Calculated properties

Ir(111) slab with a p(2×2) array of O adatoms in threefold fcc positions (¼ monolayer), Cl atom (in Cl4Ta; bonded to Ta) of reacted TaCl5 (split into Cl4Ta (on Ir and O) and Cl (on Ir)), adsorbate coverage of 0.98 per nm² / PBEsol ΔSCF on r2SCAN+rVV10 geometries (remark: its lab check passed, but had no case like this; other products may be lower) / EB(Cl 2p3/2) (EF = 0, calibrated to one experimental line): 198.04 eV
CH₃-terminated amorphous SiO₂ (4.1 Si-CH₃ nm⁻²), Cl atom (bonded to Si of the surface) of reacted HfCl4 (split into Cl3Hf (on O) and Cl (on Si)), adsorbate coverage of 0.69 per nm² / PBEsol ΔSCF on r2SCAN+rVV10 geometries (remark: its lab check passed, but had no case like this; one small patch, and a learned potential made the glass; other products may be lower) / Cl 2p3/2 XPS binding energy referred to the vacuum level of the surface before adsorption and calibrated to a single measured peak: 204.65 eV
bare, unpassivated (100) TiN, Cl atom (bonded to Si, and to Ti of the surface; Cl-Si 2.39 Å, Cl-surface Ti 2.50 Å; one of 2 alike) of intact adsorbed Si(nPr)Cl3, adsorbate coverage of 0.86 per nm² / RPBE ΔSCF on r2SCAN+rVV10 geometries (remark: its lab check passed, but had no case like this; at best metastable, as a reacted form is lower; a bond of the surface opens) / EB(Cl 2p3/2) (EF = 0, calibrated to one experimental line): 199.36 eV
bare, unpassivated (110) NiAl, Cl atom (bonded to Al and 2 Ni of the surface) of reacted SiMeCl3 (split into CH3Cl2Si (on Ni) and Cl (on Al and Ni)), adsorbate coverage of 1.08 per nm² / r2SCAN ΔSCF on r2SCAN+rVV10 geometries (remark: its lab check passed, but had no case like this; other products may be lower) / EB(Cl 2p3/2) (EF = 0, calibrated to one experimental line): 198.90 eV
(2×1)-reconstructed Si(100) surface with each dimer atom capped by one Cl, surface Cl atom (bonded to Si; 1.7 Å below the adsorbate-free surface's top heavy atom) beside intact adsorbed RuO4, adsorbate coverage of 0.85 per nm² / r2SCAN ΔSCF on r2SCAN+rVV10 geometries (remark: its lab check passed, but had no case like this; at best metastable, as a reacted form is lower; a bond of the surface opens) / Cl 2p3/2 XPS binding energy referred to the vacuum level of the surface before adsorption and calibrated to a single measured peak: 204.71 eV
bare (0001) face of beta-Si₃N₄, Cl atom (in ClH2Si; bonded to Si, and to Si of the surface) of reacted SiH2Cl2 (split into ClH2Si (on N and Si) and Cl (on Si)), adsorbate coverage of 0.67 per nm² / r2SCAN ΔSCF on r2SCAN+rVV10 geometries (remark: its lab check passed, but had no case like this; the surface is metastable, as it has a lower form; other products may be lower) / Cl 2p3/2 XPS binding energy referred to the vacuum level of the surface before adsorption and calibrated to a single measured peak: 206.56 eV
adsorbate-free Ru (0001) facet, Cl atom (in Cl3W; bonded to W, and to Ru of the surface; one of 2 alike) of reacted WCl5 (split into Cl3W (on Ru) and 2 × Cl (on Ru)), adsorbate coverage of 0.99 per nm² / PBEsol ΔSCF on r2SCAN+rVV10 geometries (remark: its lab check passed, but had no case like this; other products may be lower) / EB(Cl 2p3/2) (EF = 0, calibrated to one experimental line): 198.72 eV
SnO₂(110) (rutile, clean surface), Cl atom (in Cl3Hf; bonded to Hf, and to Sn of the surface; one of 2 alike) of the adsorbed product of the step HfCl4 → HfCl3* + Cl*, adsorbate coverage of 0.78 per nm² / PBEsol ΔSCF on r2SCAN+rVV10 geometries (remark: its lab check passed, but had no case like this; the product may have lower forms) / Cl 2p3/2 XPS binding energy referred to the vacuum level of the surface before adsorption and calibrated to a single measured peak: 205.30 eV
bare, unpassivated (110) RuAl, Cl atom (bonded to W; one of 3 alike) of intact adsorbed WCl6, adsorbate coverage of 1.00 per nm² / PBEsol ΔSCF on r2SCAN+rVV10 geometries (remark: its lab check passed, but had no case like this; at best metastable, as a reacted form is lower; a charge-transfer final state, so the main line may lie higher) / EB(Cl 2p3/2) (EF = 0, calibrated to one experimental line): 198.08 eV
adsorbate-free Rh (111) facet, Cl atom (in Cl4Mo; bonded to Mo, and to 2 Rh of the surface; one of 2 alike) of the adsorbed product of the step MoCl5 → MoCl4* + Cl*, adsorbate coverage of 1.01 per nm² / r2SCAN ΔSCF on r2SCAN+rVV10 geometries (remark: its lab check passed, but had no case like this; the product may have lower forms) / EB(Cl 2p3/2) (EF = 0, calibrated to one experimental line): 198.58 eV
hydroxylated m-HfO₂(-111) with terminal and bridging OH coverages of 2.3 and 2.3 nm⁻², Cl atom (in Cl5Si2; bonded to Si, and to Hf of the surface; one of 2 alike) of reacted Si2Cl6 (split into Cl5Si2 (on Hf and O) and Cl (on Hf)), adsorbate coverage of 0.76 per nm² / r2SCAN ΔSCF on r2SCAN+rVV10 geometries (remark: its lab check passed, but had no case like this; other products may be lower) / Cl 2p3/2 XPS binding energy referred to the vacuum level of the surface before adsorption and calibrated to a single measured peak: 204.83 eV
adsorbate-free Cu (111) facet, Cl atom (in CH3Cl2Si; bonded to Si, and to Cu of the surface) of reacted SiMeCl3 (split into CH3Cl2Si (on Cu) and Cl (on Cu)), adsorbate coverage of 1.14 per nm² / PBEsol ΔSCF on r2SCAN+rVV10 geometries (remark: its lab check passed, but had no case like this; other products may be lower) / EB(Cl 2p3/2) (EF = 0, calibrated to one experimental line): 198.97 eV
a-Al₂O₃ with OH coverage of 7.2 nm⁻², Cl atom (bonded to Mo; accepting 2 H bonds from O; one of 4 alike) of intact adsorbed MoOCl4, adsorbate coverage of 0.90 per nm² / HSE06 ΔSCF on r2SCAN+rVV10 geometries (remark: its lab check passed, but had no case like this; one small patch, and a learned potential made the glass; the surface is metastable, as it has a lower form; less sure, as electrons probably drifted into a level that the hole pulls down) / Cl 2p3/2 XPS binding energy referred to the vacuum level of the surface before adsorption and calibrated to a single measured peak: 204.26 eV
adsorbate-free Pd (111) facet, Cl atom (in ClMoO2; bonded to Mo, and to Pd of the surface) of the adsorbed product of the step MoO2Cl2 → MoO2Cl* + Cl*, adsorbate coverage of 0.95 per nm² / RPBE ΔSCF on r2SCAN+rVV10 geometries (remark: its lab check passed, but had no case like this; the product may have lower forms) / EB(Cl 2p3/2) (EF = 0, calibrated to one experimental line): 198.47 eV
model 4 of SiO₂ on polar 4H-SiC surfaces, added Cl atom (bonded to 1 C at 1.79 Å; 0.9 Å into the amorphous SiO2 from the interface at the Si face (0001) of 4H-SiC) at a C dangling bond (backed by three C, a C on a Si site of the top layer) with added Cl (charge 0; at the interface at the Si face (0001) of 4H-SiC) in a stack / r2SCAN ΔSCF on HSE06 geometries (remark: atoms' shifts narrowly missed their lab check; one small model of the interface) / chlorine 2p3/2 photoelectron binding energy Eb below the 4H-SiC valence-band top, calibrated to one experimental reference line: 197.64 eV
NiSi(010) (clean surface, Pnma indexing, b = shortest axis), Cl atom (in Cl3Ta; bonded to Ta) of reacted TaCl5 (split into Cl3Ta (on Ni and Si) and 2 × Cl (on Si)), adsorbate coverage of 0.89 per nm² / r2SCAN ΔSCF on r2SCAN+rVV10 geometries (remark: its lab check passed, but had no case like this; the thin slab distorts; the surface is metastable, as it has a lower form; other products may be lower) / EB(Cl 2p3/2) (EF = 0, calibrated to one experimental line): 198.76 eV